Computed values

Q: What does r2SCAN give for eta-carbide Nb3Cr3C?
A: The density ρ is 7.81 g/cm3, the energy relative to the most stable decomposition products is 139 meV per atom, the cohesion energy is 5.45 eV per atom and the total DOS at the Fermi energy is 0.19 per eV per atom.

Task: estimate the r2SCAN result for In8Se in No. 139.
Answer: mean atomic volume 26.5 Å³/atom

Q: What does r2SCAN give for ZrNiGe2 in P4/nmm?
A: The compression modulus is 132 GPa.

Q: What does r2SCAN give for Mg14AlSn in No. 187?
A: The area fraction of {0001} facets in the Wulff shape is 26.9 %.

Task: estimate the r2SCAN+rVV10 result for Sc4SiS2 in Cmcm.
Answer: calculated E_g 0.00 eV

Q: What does r2SCAN give for Zr4N3 in No. 12?
A: The shear elastic modulus is 111 GPa and the Young modulus is 284 GPa.

Q: What does r2SCAN+rVV10 give for Sr2(CN2)F2(110) in No. 64?
A: The γ_surf is 0.83 J m⁻².

Q: What does r2SCAN give for Sc6Ir5Zn in No. 71?
A: The calculated E_g is 0.00 eV.

Task: estimate the r2SCAN result for YMg2Ga4 in C2/c.
Answer: compression modulus 65 GPa

Task: estimate the r2SCAN result for BaTa2O6(013) in No. 26.
Answer: γ_surf 1.13 J m⁻²

Task: estimate the DD-r2SCANH with spin-orbit coupling result for Bi12SiO20 in I23.
Answer: calculated E_g 3.73 eV
As measured, Bi12SiO20 (I23) has a band gap of 3.25 eV (300 K, photocurrent excitation).

Task: estimate the r2SCAN result for Sc7Al8TiF48 in No. 148.
Answer: density ρ 3.00 g/cm3, energy relative to the most stable decomposition products 2 meV per atom and cohesion energy 5.65 eV per atom